With dielectric-dependent PBE0, we obtain for amorphous HfMgO3 on Ge7Sn (remark: a learned potential made the glass; this method failed its lab check) a calculated insulator gap of 6.166 eV. With dielectric-dependent PBE0, we obtain for InAlAs2 with a Si0.9Sc0.1O1.95 overlayer (remark: a learned potential made the glass; this method failed its lab check) a calculated insulator gap of 9.127 eV. Calculations on GaN with a Mg0.8Ta0.2O1.3 overlayer with dielectric-dependent PBE0 (remark: a learned potential made the glass) yield a calculated insulator gap of 6.140 eV. With dielectric-dependent PBE0, we obtain for Si with a Sr0.7Ge0.3O1.3 overlayer (remark: a learned potential made the glass; this method failed its lab check) a calculated insulator gap of 5.158 eV.